First-principles data

crystal	symmetry	case	theory	remark	surface energy γ [J/m2]	expt.
MoRu$_{3}$	P6$_{3}$/mmc, No. 194	(0001) surface plane, 6.5 Å film	r2SCAN	doubtful: it includes the strain energy of another functional's geometry	2.6	-
LaAsO$_{3}$	P2$_{1}$/m, No. 11	(001) surface plane, 18.2 Å film	PBE	-	0.4	-
HfTi$_{2}$N$_{3}$	P$\bar{3}$m1, No. 164	(10$\bar{1}$0) surface plane, 5.3 Å film	PBEsol	-	3.0	-
RuSeTe	Pmn2$_{1}$, No. 31	(100) surface plane, 7.9 Å film	RPBE	doubtful: it includes the strain energy of another functional's geometry	0.9	-
ZnSiN$_{2}$	R3m, No. 160	(11$\bar{2}$0) surface plane, 6.2 Å film	PBE	-	1.0	-
B11 ZrAg	-	(100) surface plane, 3.4 Å film	MEAM (force field)	-	1.6	-
Mo$_{6}$C$_{5}$	C2/m, No. 12	(110) surface plane, 8.8 Å film	PET-OMAD-S (machine-learned potential)	-	2.2	-
omega-Zr	-	(0001) surface plane, 8.3 Å film	AM05	doubtful: it includes the strain energy of another functional's geometry	2.3	Zr (α (hcp), P63/mmc): mean surface energy = 1.9 J/m²
Mo2C	Pbcn	(010) surface, 9.1 Å film	PBE	-	3.0	-
TaW$_{5}$	P2/m, No. 10	(100) surface plane, 5.5 Å film	PET-OMat-S (machine-learned potential)	-	3.5	-
Zn$_{2}$GeS$_{4}$	I$\bar{4}$2m, No. 121	(101) surface plane, 9.3 Å film	PET-MAD-S 1.6 (machine-learned potential)	-	0.4	-
monoclinic ZrO$_{2}$	-	(010) surface plane, 10.5 Å film	r2SCAN	doubtful: it includes the strain energy of another functional's geometry	2.5	ZrO2 (monoclinic, P21/c): mean surface energy = 2.9 J/m² (surface enthalpy, hydrated surface, averaged over facets, calorimetry on nanoparticles)
Cd$_{2}$SSe	P4/mmm, No. 123	(110) surface plane, 11.0 Å film	PET-OMAD-S (machine-learned potential)	-	0.3	-
BaCd2Sb2	P-3m1	(10-11) surface, 11.2 Å film	PBEsol	doubtful: it includes the strain energy of another functional's geometry	0.4	-
dhcp Pd	-	(10$\bar{1}$0) surface plane, 9.5 Å film	PBEsol	-	1.8	Pd (fcc, Fm-3m): mean surface energy = 2.1 J/m²
BaMn$_{2}$P$_{2}$	I4/mmm, No. 139	(101) surface plane, 10.8 Å film	PBEsol	-	1.4	-